compound & symmetry & case & theory & remark & result \\
\hline
ZnSO4·H2O & C2/c & (11-1) surface, ending in O over SOH & r2SCAN meta-GGA & - & surface relaxation Δz of the outer O atoms (relative to the slab center, outward positive) -0.13 angstrom \\
CuCaAs & No. 194 & lithium on the calcium site, in the growth that favours it most & r2SCAN with HSE06 band edges & Its formation energy is below zero at every Fermi level, so either the crystal takes up this defect in bulk, or a competing phase that would limit it isn't listed & energy of formation for net charge 0 with the electron chemical potential at the VBM -0.13 eV; energy of formation for net charge -1 with the electron chemical potential at the VBM -0.12 eV \\
TaSnO3 & No. 5 & carbon on the oxygen site, site 4c at 0.14 0.03 0.33 & HSE06 hybrid DFT & - & charge-state transition level (+1/+2) referenced to the VBM 0.06 eV; charge-state transition level (+1/+2) under the CBM 0.00 eV; charge-state transition level (0/+1) referenced to the VBM 0.06 eV; charge-state transition level (0/+1) under the CBM 0.00 eV \\
CdS & P63mc & O on S's site, site 2a at 0 0 0.13, in the growth that favours it most & r2SCAN+rVV10 with HSE06 band edges & - & defect formation energy at mid-gap 0.50 eV \\
Mg5Rb2As4 & No. 63 & barium on the rubidium site, in the growth that favours it most & r2SCAN+rVV10 with HSE06 band edges & - & defect formation energy at mid-gap 0.13 eV \\
Mo0.75V2.25B2 & No. 127 & statistically disordered mixed crystal & r2SCAN meta-GGA & - & enthalpy of formation -0.73 eV/atom \\
C & No. 227 & phosphorus at a substitutional site next to the carbon self-interstitial & HSE06 hybrid DFT & shallow levels aren't counted & maximum stable charge 2 e \\
Ba3SrBiO6 & R-3 & (11-20) surface, ending in Ba2O over O, from the bulk band edges & r2SCAN meta-GGA & - & ionisation energy 2.32 eV \\
GaAl3Sb4 & P-43m & Si on Al's site & r2SCAN+rVV10 with HSE06 band edges & - & charge-state transition level (0/+1) referenced to the VBM 1.11 eV; charge-state transition level (0/+1) under the CBM 0.01 eV \\
antifluorite Be2C(1 1 0) & - & Be2C termination above Be2C, from the bulk band edges & HSE06 hybrid DFT & - & CBM depth below vacuum 3.07 eV \\
1T-TiS2 & - & chlorine on the sulfur site, in the growth that favours it most & r2SCAN+rVV10 with HSE06 band edges & - & energy of formation for net charge +1 with the electron chemical potential at the VBM -0.37 eV; energy of formation for net charge 0 with the electron chemical potential at the VBM 0.25 eV \\
MoLa2N4(0 1 1) & No. 14 & N termination above N and LaN, from the bulk band edges & HSE06 hybrid DFT & - & ionisation energy 4.43 eV \\
HgRbSbSe3(1 1 1) & No. 14 & RbHgSe termination above Se & r2SCAN+rVV10 & - & specific surface energy 0.30 J/m^2 \\
HoAl3(BO3)4 & R32 & (11-23) surface, ending in O over 2 O, O and Ho, from the bulk band edges & r2SCAN meta-GGA & 4f levels left out & ionisation energy 7.71 eV \\
rhombohedral Bi2Se3 & - & arsenic on the selenium site, site 6c at 0 0 0.21, in the growth that favours it most & r2SCAN+rVV10 with HSE06 band edges & further charges may be stable & defect formation energy at mid-gap 0.56 eV \\
In7GeIrO8 & F-43m & (110) surface, ending in half a plane of In4O2 over O, from the bulk band edges & HSE06 hybrid DFT & - & CBM depth below vacuum 3.69 eV \\
Au3La3Sb4 & No. 220 & neutral antimony vacancy, Sb-rich & r2SCAN+rVV10 & ends as Au on Sb's site beside a vacancy of Au & formation energy without structural relaxation 3.13 eV \\
orthorhombic Ti2La2O7(1 0 0) & No. 36 & Ti2La2O7 termination above Ti2La2O7, from the bulk band edges & r2SCAN meta-GGA & - & ionisation energy 5.50 eV \\
C10H6N2O4 & P-1 & - & r2SCAN+rVV10 with HSE06 band edges & Its two limits cross in one growth, so at every Fermi level some native defect's formation energy is below zero, and by these energies the crystal would disorder or decompose in that growth & p-type limit of E_F − E_V 1.65 eV; depth of the n-type pinning level below E_C 2.70 eV \\
MgSiAsP & No. 24 & - & r2SCAN with HSE06 band edges & - & p-type limit of E_F − E_V 0.20 eV; depth of the n-type pinning level below E_C -0.11 eV \\
AlLi3F6 & No. 33 & fluorine vacancy, site 4a at 0.03 0.1 0.64 & r2SCAN with HSE06 band edges & - & number of singly occupied orbitals in the +1 charge state 0.00; number of singly occupied orbitals in the 0 charge state 1; number of singly occupied orbitals in the -1 charge state 0.00 \\
Ti2Sr5N6 & No. 15 & lanthanum on the strontium site, site 8f at 0.16 0.38 0.72 & r2SCAN with HSE06 band edges & further charges may be stable & number of singly occupied orbitals in the +1 charge state 0.00; number of singly occupied orbitals in the 0 charge state 1 \\
AlPd2Hf2Sb & No. 122 & tellurium on the antimony site & r2SCAN with HSE06 band edges & - & charge-state transition level (0/+1) referenced to the VBM 0.67 eV; charge-state transition level (0/+1) under the CBM 0.01 eV \\
Rh2CoSe4(2 0 -1) & No. 12 & Se termination above Rh, Se and Co & r2SCAN meta-GGA & - & magnetic moment within the atomic spheres of the uppermost Co atoms 2.13 μ_B \\